Computed values

Task: estimate the r2SCAN meta-GGA result for an O atom (neighbours Ga at 1.89 Å (which has 4 O), Zn at 1.97 Å (4 O), Zn at 2.06 Å (4 O), In at 2.15 Å (5 O)) in amorphous oxide with a metal composition of In:Ga:Zn = 1:2:1 (defect-free, melt-quenched sample 2) (remark: not checked against measurements; a learned potential made the glass).
Answer: initial-state O 1s binding-energy shift (relative to its element's mean in the defect-free film) 0.66 eV

Q: What does r2SCAN meta-GGA give for an O atom (bonded to 1 In, 1 Ga and 2 Zn; 2.41 Å from the defect) at an O vacancy (charge +2; the missing O was bonded to 2 In and 2 Zn; nearest metals Zn at 1.6 Å, Zn at 1.9 Å, In at 2.5 Å, In at 2.6 Å and Ga at 3.0 Å) in non-crystalline InGaZnO4 formed by cooling at 270 kelvin per picosecond (remark: not checked against measurements; a learned potential made the glass; includes a lasting rearrangement of the glass; without the cell's charged background, about 0.2 eV higher per unit of positive charge; with the core hole its sign may differ)?
A: The initial-state O 1s binding-energy shift (relative to its element's mean in the defect-free film) is 0.14 eV and the initial-state O 1s binding-energy shift (relative to the same atom without the defect) is -0.03 eV.

Task: estimate the r2SCAN meta-GGA result for an O atom (bonded to 1 Ga and 2 Zn; 1.73 Å from the defect) at interstitial H (charge +1; as a hydroxyl; nearest metals Zn at 2.4 Å, Zn at 2.5 Å, Ga at 2.6 Å, In at 2.7 Å and In at 2.8 Å) in amorphous oxide with a metal composition of In:Ga:Zn = 4:2:3 (remark: not checked against measurements; a learned potential made the glass; without the cell's charged background, about 0.2 eV higher per unit of positive charge; with the core hole its sign may differ).
Answer: initial-state O 1s binding-energy shift (relative to its element's mean in the defect-free film) 0.19 eV and initial-state O 1s binding-energy shift (relative to the same atom without the defect) 0.35 eV

Task: estimate the r2SCAN meta-GGA result for an O atom (bonded to 4 In; 2.82 Å from the defect) at interstitial H (charge +1; as a hydroxyl; nearest metals In at 2.5 Å, In at 2.6 Å, In at 2.7 Å, In at 2.9 Å and In at 3.0 Å) in In-Zn-O in the amorphous phase (In:Zn at. ratio 5:1) (remark: not checked against measurements; a learned potential made the glass; without the cell's charged background, about 0.2 eV higher per unit of positive charge; with the core hole its sign may differ).
Answer: initial-state O 1s binding-energy shift (relative to its element's mean in the defect-free film) 0.18 eV and initial-state O 1s binding-energy shift (relative to the same atom without the defect) -0.04 eV

Q: What does r2SCAN meta-GGA give for an O atom (bonded to 2 Ga and 1 Zn; 3.02 Å from the defect) at interstitial H (charge +1; as a hydroxyl; nearest metals Ga at 2.5 Å, Ga at 2.5 Å, Zn at 2.5 Å, Zn at 2.5 Å and Ga at 2.6 Å) in Ga-Zn-O in the amorphous phase (Ga:Zn at. ratio 5:1) (remark: not checked against measurements; a learned potential made the glass; includes a lasting rearrangement of the glass; without the cell's charged background, about 0.2 eV higher per unit of positive charge; with the core hole its sign may differ)?
A: The initial-state O 1s binding-energy shift (relative to its element's mean in the defect-free film) is -0.43 eV and the initial-state O 1s binding-energy shift (relative to the same atom without the defect) is -0.26 eV.

Task: estimate the r2SCAN meta-GGA result for an O atom (bonded to 2 In, 1 Ga and 1 Zn; to 1 In, 1 Ga and 1 Zn without the defect; 2.49 Å from the defect) at interstitial H (charge -1; as H on metal; nearest metals Ga at 1.6 Å, Ga at 2.4 Å, Zn at 2.4 Å, Zn at 2.9 Å and In at 3.2 Å) in amorphous oxide with a metal composition of In:Ga:Zn = 5:1:6 (remark: not checked against measurements; a learned potential made the glass; usually not the lowest form at this charge; without the cell's charged background, about 0.2 eV higher per unit of positive charge; with the core hole its sign may differ).
Answer: initial-state O 1s binding-energy shift (relative to its element's mean in the defect-free film) -0.10 eV and initial-state O 1s binding-energy shift (relative to the same atom without the defect) -0.31 eV

Task: estimate the r2SCAN meta-GGA result for an O atom (bonded to 1 Ga and 3 Zn; 3.99 Å from the defect) at an O vacancy holding two H (charge +2; as one H on metal and a hydroxyl; the missing O was bonded to 1 In, 1 Ga and 2 Zn; nearest metals Ga at 1.9 Å, Zn at 2.0 Å, Zn at 2.2 Å, In at 3.1 Å and Ga at 3.5 Å) in amorphous oxide with a metal composition of In:Ga:Zn = 1:3:6 (remark: not checked against measurements; a learned potential made the glass; without the cell's charged background, about 0.2 eV higher per unit of positive charge; with the core hole its sign may differ).
Answer: initial-state O 1s binding-energy shift (relative to its element's mean in the defect-free film) 0.25 eV and initial-state O 1s binding-energy shift (relative to the same atom without the defect) 0.06 eV

Q: What does r2SCAN meta-GGA give for an O atom (bonded to 2 In and 2 Zn; 2.82 Å from the defect) at an O vacancy (charge +2; the missing O was bonded to 1 In and 2 Ga; nearest metals Ga at 2.0 Å, In at 2.1 Å, Ga at 2.3 Å, Zn at 2.7 Å and In at 3.4 Å) in amorphous oxide with a metal composition of In:Ga:Zn = 3:1:1 (remark: not checked against measurements; a learned potential made the glass; without the cell's charged background, about 0.2 eV higher per unit of positive charge; with the core hole its sign may differ)?
A: The initial-state O 1s binding-energy shift (relative to its element's mean in the defect-free film) is 0.65 eV and the initial-state O 1s binding-energy shift (relative to the same atom without the defect) is 0.11 eV.

Task: estimate the r2SCAN meta-GGA result for an O atom (of a hydroxyl; neighbours Ga at 1.91 Å (which has 4 O), Zn at 2.06 Å (3 O), Zn at 2.46 Å (5 O); H at 0.983 Å; 0.98 Å from the defect) at interstitial H (charge -1; as a hydroxyl; nearest metals Ga at 2.4 Å, Zn at 2.5 Å, Zn at 2.6 Å, Ga at 2.8 Å and Ga at 3.0 Å) in amorphous In-Ga-Zn oxide (In:Ga:Zn = 1:1:4) (remark: not checked against measurements; a learned potential made the glass; it may ionize in a larger cell; metals trap two of the electrons, and in HSE06 such forms are almost never as stable as charge +1; without the cell's charged background, about 0.2 eV higher per unit of positive charge; with the core hole its sign may differ).
Answer: initial-state O 1s binding-energy shift (relative to its element's mean in the defect-free film) 0.60 eV and initial-state O 1s binding-energy shift (relative to the same atom without the defect) 0.00 eV

Q: What does r2SCAN meta-GGA give for an O atom (bonded to 4 In; to 3 In without the defect; 3.09 Å from the defect) at interstitial H (charge +1; as a hydroxyl; nearest metals In at 2.6 Å, In at 2.6 Å, In at 2.7 Å, In at 3.2 Å and In at 3.5 Å) in amorphous oxide with a metal composition of In:Ga:Zn = 4:1:1 (remark: not checked against measurements; a learned potential made the glass; the structure isn't a minimum in HSE06; without the cell's charged background, about 0.2 eV higher per unit of positive charge; with the core hole its sign may differ)?
A: The initial-state O 1s binding-energy shift (relative to its element's mean in the defect-free film) is 0.05 eV and the initial-state O 1s binding-energy shift (relative to the same atom without the defect) is -0.02 eV.

Task: estimate the r2SCAN meta-GGA result for an O atom (bonded to 3 In and 1 Zn; 2.71 Å from the defect) at an O vacancy holding one H (charge +1; as H on metal; the missing O was bonded to 2 In and 2 Zn; nearest metals Zn at 1.8 Å, In at 2.1 Å, In at 2.5 Å, Zn at 2.6 Å and In at 3.1 Å) in amorphous oxide with a metal composition of In:Ga:Zn = 3:1:2 (remark: not checked against measurements; a learned potential made the glass; without the cell's charged background, about 0.2 eV higher per unit of positive charge; with the core hole its sign may differ).
Answer: initial-state O 1s binding-energy shift (relative to its element's mean in the defect-free film) 0.28 eV and initial-state O 1s binding-energy shift (relative to the same atom without the defect) 0.17 eV

Q: What does r2SCAN meta-GGA give for an O atom (bonded to 1 In and 2 Ga; 2.45 Å from the defect) at interstitial H (charge -1; as H on metal; nearest metals Zn at 1.6 Å, Ga at 1.9 Å, Zn at 2.3 Å, Ga at 2.8 Å and Ga at 3.0 Å) in amorphous oxide with a metal composition of In:Ga:Zn = 2:3:1 (remark: not checked against measurements; a learned potential made the glass; usually not the lowest form at this charge; without the cell's charged background, about 0.2 eV higher per unit of positive charge; with the core hole its sign may differ)?
A: The initial-state O 1s binding-energy shift (relative to its element's mean in the defect-free film) is -0.15 eV and the initial-state O 1s binding-energy shift (relative to the same atom without the defect) is -0.62 eV.

Task: estimate the r2SCAN meta-GGA result for an O atom (bonded to 2 Ga and 2 Zn; 2.53 Å from the defect) at interstitial H (charge -1; as a hydroxyl; nearest metals Zn at 2.4 Å, Ga at 2.5 Å, Ga at 2.6 Å, In at 2.8 Å and Ga at 2.8 Å) in amorphous oxide with a metal composition of In:Ga:Zn = 2:1:2 (remark: not checked against measurements; a learned potential made the glass; the structure isn't a minimum in HSE06; it may ionize in a larger cell; metals trap two of the electrons, and in HSE06 such forms are almost never as stable as charge +1; includes a lasting rearrangement of the glass; without the cell's charged background, about 0.2 eV higher per unit of positive charge; with the core hole its sign may differ).
Answer: initial-state O 1s binding-energy shift (relative to its element's mean in the defect-free film) 0.44 eV and initial-state O 1s binding-energy shift (relative to the same atom without the defect) 0.04 eV

Q: What does r2SCAN meta-GGA give for an O atom (bonded to 4 Ga; to 3 Ga without the defect; 3.86 Å from the defect) at an O vacancy (charge +2; the missing O was bonded to 3 Ga; nearest metals Ga at 1.7 Å, Ga at 2.0 Å, Ga at 2.0 Å, Ga at 3.0 Å and Ga at 3.5 Å) in amorphous Ga2O3 (remark: not checked against measurements; a learned potential made the glass; includes a lasting rearrangement of the glass; without the cell's charged background, about 0.2 eV higher per unit of positive charge; with the core hole its sign may differ)?
A: The initial-state O 1s binding-energy shift (relative to its element's mean in the defect-free film) is 0.03 eV and the initial-state O 1s binding-energy shift (relative to the same atom without the defect) is 0.20 eV.

Q: What does r2SCAN meta-GGA give for an O atom (bonded to 2 In and 1 Ga; 3.30 Å from the defect) at an O vacancy (charge +2; the missing O was bonded to 3 In and 1 Zn; nearest metals Zn at 2.1 Å, In at 2.2 Å, In at 2.8 Å, In at 2.9 Å and Ga at 3.1 Å) in amorphous oxide with a metal composition of In:Ga:Zn = 2:1:1 (remark: not checked against measurements; a learned potential made the glass; includes a lasting rearrangement of the glass; without the cell's charged background, about 0.2 eV higher per unit of positive charge; with the core hole its sign may differ)?
A: The initial-state O 1s binding-energy shift (relative to its element's mean in the defect-free film) is 0.33 eV and the initial-state O 1s binding-energy shift (relative to the same atom without the defect) is 0.03 eV.

Task: estimate the r2SCAN meta-GGA result for an O atom (bonded to 2 In, 1 Ga and 1 Zn; 3.73 Å from the defect) at an O vacancy (charge +2; the missing O was bonded to 3 In; nearest metals In at 2.1 Å, In at 2.4 Å, In at 2.5 Å, Ga at 3.1 Å and Zn at 3.5 Å) in amorphous In-Ga-Zn oxide (In:Ga:Zn = 5:1:3) (remark: not checked against measurements; a learned potential made the glass; without the cell's charged background, about 0.2 eV higher per unit of positive charge; with the core hole its sign may differ).
Answer: initial-state O 1s binding-energy shift (relative to its element's mean in the defect-free film) 0.03 eV and initial-state O 1s binding-energy shift (relative to the same atom without the defect) 0.05 eV

Q: What does r2SCAN meta-GGA give for an O atom (bonded to 1 Ga and 3 Zn; 2.81 Å from the defect) at interstitial H (charge -1; as H on metal; nearest metals Zn at 1.6 Å, Zn at 1.8 Å, Zn at 2.6 Å, Ga at 2.9 Å and Zn at 3.2 Å) in Ga-Zn-O in the amorphous phase (Ga:Zn at. ratio 1:5) (remark: not checked against measurements; a learned potential made the glass; usually not the lowest form at this charge; without the cell's charged background, about 0.2 eV higher per unit of positive charge; with the core hole its sign may differ)?
A: The initial-state O 1s binding-energy shift (relative to its element's mean in the defect-free film) is 0.17 eV and the initial-state O 1s binding-energy shift (relative to the same atom without the defect) is -0.37 eV.

Q: What does r2SCAN meta-GGA give for an O atom (neighbours Ga at 1.85 Å (which has 4 O), Zn at 2.02 Å (4 O), Zn at 2.03 Å (4 O), Zn at 2.20 Å (4 O); 2.89 Å from the defect) at an O vacancy (charge 0; the missing O was bonded to 2 Ga and 1 Zn; nearest metals Ga at 1.5 Å, Ga at 1.6 Å, Zn at 2.0 Å, Zn at 2.7 Å and Zn at 3.6 Å) in Ga-Zn-O in the amorphous phase (Ga:Zn at. ratio 1:2) (remark: not checked against measurements; a learned potential made the glass; with the core hole its sign may differ)?
A: The initial-state O 1s binding-energy shift (relative to its element's mean in the defect-free film) is 0.19 eV and the initial-state O 1s binding-energy shift (relative to the same atom without the defect) is 0.28 eV.

Q: What does r2SCAN meta-GGA give for an O atom (bonded to 2 Ga and 2 Zn; to 2 Ga and 1 Zn without the defect; 2.68 Å from the defect) at interstitial H (charge -1; as a hydroxyl; nearest metals Ga at 2.4 Å, Ga at 2.5 Å, Zn at 2.6 Å, Zn at 2.7 Å and In at 2.8 Å) in amorphous oxide with a metal composition of In:Ga:Zn = 1:3:2 (remark: not checked against measurements; a learned potential made the glass; metals trap two of the electrons, and in HSE06 such forms are almost never as stable as charge +1; without the cell's charged background, about 0.2 eV higher per unit of positive charge; with the core hole its sign may differ)?
A: The initial-state O 1s binding-energy shift (relative to its element's mean in the defect-free film) is 0.41 eV and the initial-state O 1s binding-energy shift (relative to the same atom without the defect) is 0.14 eV.

Q: What does r2SCAN meta-GGA give for an O atom (bonded to 1 In and 3 Zn; 3.89 Å from the defect) at interstitial H (charge -1; as a hydroxyl; nearest metals Zn at 2.4 Å, Zn at 2.4 Å, Zn at 2.6 Å, Zn at 2.8 Å and Zn at 2.9 Å) in In-Zn-O in the amorphous phase (In:Zn at. ratio 1:5) (remark: not checked against measurements; a learned potential made the glass; it may ionize in a larger cell; metals trap two of the electrons, and in HSE06 such forms are almost never as stable as charge +1; includes a lasting rearrangement of the glass; without the cell's charged background, about 0.2 eV higher per unit of positive charge; with the core hole its sign may differ)?
A: The initial-state O 1s binding-energy shift (relative to its element's mean in the defect-free film) is -0.18 eV and the initial-state O 1s binding-energy shift (relative to the same atom without the defect) is -0.07 eV.

Task: estimate the r2SCAN meta-GGA result for an O atom (bonded to 4 In; 3.28 Å from the defect) at an O vacancy (charge +2; the missing O was bonded to 3 In and 1 Ga; nearest metals Ga at 2.1 Å, In at 2.4 Å, In at 2.6 Å, Ga at 3.2 Å and In at 3.3 Å) in amorphous In-Ga oxide (In:Ga = 2:1) (remark: not checked against measurements; a learned potential made the glass; without the cell's charged background, about 0.2 eV higher per unit of positive charge; with the core hole its sign may differ).
Answer: initial-state O 1s binding-energy shift (relative to its element's mean in the defect-free film) 0.54 eV and initial-state O 1s binding-energy shift (relative to the same atom without the defect) 0.42 eV

Q: What does r2SCAN meta-GGA give for an O atom (bonded to 1 In, 2 Ga and 1 Zn; 3.88 Å from the defect) at interstitial H (charge -1; as H on metal; nearest metals In at 1.8 Å, In at 1.9 Å, Ga at 2.7 Å, Ga at 3.2 Å and In at 3.4 Å) in amorphous In-Ga-Zn oxide (In:Ga:Zn = 2:2:1) (remark: not checked against measurements; a learned potential made the glass; usually not the lowest form at this charge; without the cell's charged background, about 0.2 eV higher per unit of positive charge; with the core hole its sign may differ)?
A: The initial-state O 1s binding-energy shift (relative to its element's mean in the defect-free film) is 0.14 eV and the initial-state O 1s binding-energy shift (relative to the same atom without the defect) is -0.01 eV.

Task: estimate the r2SCAN meta-GGA result for an O atom (bonded to 1 In, 1 Ga and 1 Zn; 3.29 Å from the defect) at an O vacancy holding one H (charge -1; as H on metal; the missing O was bonded to 2 In, 1 Ga and 1 Zn; nearest metals In at 2.1 Å, Zn at 2.1 Å, Ga at 2.1 Å, In at 2.2 Å and Zn at 3.3 Å) in amorphous oxide with a metal composition of In:Ga:Zn = 2:1:3 (remark: not checked against measurements; a learned potential made the glass; metals trap two of the electrons, and in HSE06 such forms are almost never as stable as charge +1; includes a lasting rearrangement of the glass; without the cell's charged background, about 0.2 eV higher per unit of positive charge; with the core hole its sign may differ).
Answer: initial-state O 1s binding-energy shift (relative to its element's mean in the defect-free film) -0.20 eV and initial-state O 1s binding-energy shift (relative to the same atom without the defect) 0.03 eV

Task: estimate the r2SCAN meta-GGA result for an O atom (bonded to 1 In and 3 Zn; 2.74 Å from the defect) at an O vacancy holding two H (charge 0; as two H on metals; the missing O was bonded to 1 In and 3 Zn; nearest metals Zn at 1.9 Å, Zn at 2.1 Å, Zn at 2.2 Å, In at 2.3 Å and Zn at 3.0 Å) in In-Zn-O in the amorphous phase (In:Zn at. ratio 1:3) (remark: not checked against measurements; a learned potential made the glass; with the core hole its sign may differ).
Answer: initial-state O 1s binding-energy shift (relative to its element's mean in the defect-free film) 0.20 eV and initial-state O 1s binding-energy shift (relative to the same atom without the defect) -0.02 eV